## gas-phase reaction CoCp(vtms)(CO) → CoCp(vtms) + CO, vtms: vinyltrimethylsilane
a collision-limit estimate on PBE0-D3(BJ) results
remark: not checked against measurements; the functionals disagree widely
upper-bound log10 k(p→∞) at 200 °C, with k in s⁻¹: 8.2
upper-bound log10 k(p→∞) at 300 °C, with k in s⁻¹: 10.1
upper-bound log10 k(p→∞) at 400 °C, with k in s⁻¹: 11.5

## gas-phase reaction GeFCl3 → GeCl3 + F
a collision-limit estimate on ωB97M-V//PBE0-D3(BJ) results
remark: not checked against measurements
upper-bound log10 k(p→∞) at 200 °C, with k in s⁻¹: -36.9
upper-bound log10 k(p→∞) at 300 °C, with k in s⁻¹: -27.4
upper-bound log10 k(p→∞) at 400 °C, with k in s⁻¹: -20.8

## gas-phase reaction InH2Et → InH2 + Et
a collision-limit estimate on ωB97M-V//PBE0-D3(BJ) results
remark: not checked against measurements
upper-bound log10 k(p→∞) at 200 °C, with k in s⁻¹: -8.8
upper-bound log10 k(p→∞) at 300 °C, with k in s⁻¹: -4.1
upper-bound log10 k(p→∞) at 400 °C, with k in s⁻¹: -0.8

## gas-phase reaction AlEt3 → AlEt2 + Et
a collision-limit estimate on ωB97M-V//PBE0-D3(BJ) results
remark: not checked against measurements
upper-bound log10 k(p→∞) at 200 °C, with k in s⁻¹: -16.5
upper-bound log10 k(p→∞) at 300 °C, with k in s⁻¹: -10.1
upper-bound log10 k(p→∞) at 400 °C, with k in s⁻¹: -5.7

## gas-phase reaction Zr(NMe2)3(NEt2) → Zr(NMe2)2(NEt2) + NMe2
a collision-limit estimate on ωB97M-V//PBE0-D3(BJ) results
remark: not checked against measurements
upper-bound log10 k(p→∞) at 200 °C, with k in s⁻¹: -21.2
upper-bound log10 k(p→∞) at 300 °C, with k in s⁻¹: -14.0
upper-bound log10 k(p→∞) at 400 °C, with k in s⁻¹: -9.0

## gas-phase reaction La(mmp)3 → La(mmp)2 + mmp, mmp: 1-methoxy-2-methyl-2-propoxo
a collision-limit estimate on r2SCAN-D4//PBE0-D3(BJ) results
remark: not checked against measurements; the functionals disagree widely
upper-bound log10 k(p→∞) at 200 °C, with k in s⁻¹: -33.2
upper-bound log10 k(p→∞) at 300 °C, with k in s⁻¹: -23.7
upper-bound log10 k(p→∞) at 400 °C, with k in s⁻¹: -17.1

## the gas-phase reaction TaCl4(OiPr) → TaCl4 + OiPr
a collision-limit estimate on CCSD(T)//PBE0-D3(BJ) results
remark: not checked against measurements
upper-bound log10 k(p→∞) at 200 °C, with k in s⁻¹: -26.3
upper-bound log10 k(p→∞) at 300 °C, with k in s⁻¹: -18.3
upper-bound log10 k(p→∞) at 400 °C, with k in s⁻¹: -12.6

## gas-phase reaction LaCp3(AsH3) → LaCp3 + AsH3
a collision-limit estimate on r2SCAN-D4//PBE0-D3(BJ) results
remark: not checked against measurements; at the collision or kT/h limit
upper-bound log10 k(p→∞) at 300 °C, with k in s⁻¹: 13.1

## gas-phase reaction MoF5(NEtMe) → MoF5 + NEtMe
a collision-limit estimate on CCSD(T)//PBE0-D3(BJ) results
remark: not checked against measurements
upper-bound log10 k(p→∞) at 200 °C, with k in s⁻¹: -4.6
upper-bound log10 k(p→∞) at 300 °C, with k in s⁻¹: -0.3
upper-bound log10 k(p→∞) at 400 °C, with k in s⁻¹: 2.7

## gas-phase reaction BiCl2(OSiMe3) → BiCl2 + OSiMe3
a collision-limit estimate on PBE0-D3(BJ) results
remark: not checked against measurements
upper-bound log10 k(p→∞) at 200 °C, with k in s⁻¹: -14.9
upper-bound log10 k(p→∞) at 300 °C, with k in s⁻¹: -8.9
upper-bound log10 k(p→∞) at 400 °C, with k in s⁻¹: -4.7

## gas-phase reaction BMe2(NHEt) → BMe2 + NHEt
a collision-limit estimate on r2SCAN-D4//PBE0-D3(BJ) results
remark: not checked against measurements
upper-bound log10 k(p→∞) at 200 °C, with k in s⁻¹: -36.3
upper-bound log10 k(p→∞) at 300 °C, with k in s⁻¹: -26.5
upper-bound log10 k(p→∞) at 400 °C, with k in s⁻¹: -19.6

## the gas-phase reaction VCl3(OtBu) → VCl3 + OtBu
a collision-limit estimate on ωB97M-V//PBE0-D3(BJ) results
remark: not checked against measurements; unsure, as CCSD(T) disagrees
upper-bound log10 k(p→∞) at 200 °C, with k in s⁻¹: -15.2
upper-bound log10 k(p→∞) at 300 °C, with k in s⁻¹: -9.2
upper-bound log10 k(p→∞) at 400 °C, with k in s⁻¹: -5.0

## gas-phase reaction TiCl → Ti + Cl
a collision-limit estimate on ωB97M-V//PBE0-D3(BJ) results
remark: not checked against measurements; a ground state's spin is unsure
upper-bound log10 k(p→∞) at 200 °C, with k in s⁻¹: -31.9
upper-bound log10 k(p→∞) at 300 °C, with k in s⁻¹: -23.8
upper-bound log10 k(p→∞) at 400 °C, with k in s⁻¹: -18.0

## gas-phase reaction RuCpCl(CO)2 → RuCl(CO)2 + Cp
a collision-limit estimate on r2SCAN-D4//PBE0-D3(BJ) results
remark: not checked against measurements
upper-bound log10 k(p→∞) at 200 °C, with k in s⁻¹: -13.9
upper-bound log10 k(p→∞) at 300 °C, with k in s⁻¹: -7.8
upper-bound log10 k(p→∞) at 400 °C, with k in s⁻¹: -3.6

## gas-phase reaction GeMe3(OCH2CF3) → GeMe3 + OCH2CF3
a collision-limit estimate on ωB97M(2)//PBE0-D3(BJ) results
remark: not checked against measurements
upper-bound log10 k(p→∞) at 200 °C, with k in s⁻¹: -26.0
upper-bound log10 k(p→∞) at 300 °C, with k in s⁻¹: -18.0
upper-bound log10 k(p→∞) at 400 °C, with k in s⁻¹: -12.3

## gas-phase reaction BMe2(StBu) → BMe2 + StBu
a collision-limit estimate on PBE0-D3(BJ) results
remark: not checked against measurements
upper-bound log10 k(p→∞) at 200 °C, with k in s⁻¹: -27.6
upper-bound log10 k(p→∞) at 300 °C, with k in s⁻¹: -19.3
upper-bound log10 k(p→∞) at 400 °C, with k in s⁻¹: -13.5

## the gas-phase reaction AlMe3(NHMe2) → AlMe3 + HNMe2
a collision-limit estimate on ωB97M(2)//PBE0-D3(BJ) results
remark: not checked against measurements
upper-bound log10 k(p→∞) at 200 °C, with k in s⁻¹: 5.9
upper-bound log10 k(p→∞) at 300 °C, with k in s⁻¹: 8.1
upper-bound log10 k(p→∞) at 400 °C, with k in s⁻¹: 9.6

## the gas-phase reaction ZrCp2(OH)2 → ZrCp2(OH) + OH
a collision-limit estimate on PBE0-D3(BJ) results
remark: not checked against measurements
upper-bound log10 k(p→∞) at 200 °C, with k in s⁻¹: -28.0
upper-bound log10 k(p→∞) at 300 °C, with k in s⁻¹: -19.9
upper-bound log10 k(p→∞) at 400 °C, with k in s⁻¹: -14.2

## gas-phase reaction BiF3 → BiF2 + F
a collision-limit estimate on CCSD(T)//PBE0-D3(BJ) results
remark: not checked against measurements
upper-bound log10 k(p→∞) at 200 °C, with k in s⁻¹: -29.8
upper-bound log10 k(p→∞) at 300 °C, with k in s⁻¹: -21.6
upper-bound log10 k(p→∞) at 400 °C, with k in s⁻¹: -15.9

## gas-phase reaction [Cu(NEtMe)]2 → 2 Cu(NEtMe)
a collision-limit estimate on r2SCAN-D4//PBE0-D3(BJ) results
remark: not checked against measurements
upper-bound log10 k(p→∞) at 200 °C, with k in s⁻¹: -7.2
upper-bound log10 k(p→∞) at 300 °C, with k in s⁻¹: -2.4
upper-bound log10 k(p→∞) at 400 °C, with k in s⁻¹: 1.0

## the gas-phase reaction InCl2(NHtBu) → InCl2 + NHtBu
a collision-limit estimate on ωB97M-V//PBE0-D3(BJ) results
remark: not checked against measurements
upper-bound log10 k(p→∞) at 200 °C, with k in s⁻¹: -10.0
upper-bound log10 k(p→∞) at 300 °C, with k in s⁻¹: -4.8
upper-bound log10 k(p→∞) at 400 °C, with k in s⁻¹: -1.1

## gas-phase reaction PMe2(SiH3) → PMe2 + SiH3
a collision-limit estimate on r2SCAN-D4//PBE0-D3(BJ) results
remark: not checked against measurements
upper-bound log10 k(p→∞) at 200 °C, with k in s⁻¹: -10.8
upper-bound log10 k(p→∞) at 300 °C, with k in s⁻¹: -5.8
upper-bound log10 k(p→∞) at 400 °C, with k in s⁻¹: -2.3

## the gas-phase reaction Ru(C6H6)(chd) → Ru(chd) + C6H6, chd: 1,3-cyclohexadiene
a collision-limit estimate on ωB97M(2)//PBE0-D3(BJ) results
remark: not checked against measurements; far from the other functionals
upper-bound log10 k(p→∞) at 200 °C, with k in s⁻¹: -20.2
upper-bound log10 k(p→∞) at 300 °C, with k in s⁻¹: -13.4
upper-bound log10 k(p→∞) at 400 °C, with k in s⁻¹: -8.6

## gas-phase reaction RuH2(CO)4 → RuH(CO)4 + H
a collision-limit estimate on ωB97M(2)//PBE0-D3(BJ) results
remark: not checked against measurements
upper-bound log10 k(p→∞) at 200 °C, with k in s⁻¹: -17.3
upper-bound log10 k(p→∞) at 300 °C, with k in s⁻¹: -11.3
upper-bound log10 k(p→∞) at 400 °C, with k in s⁻¹: -7.1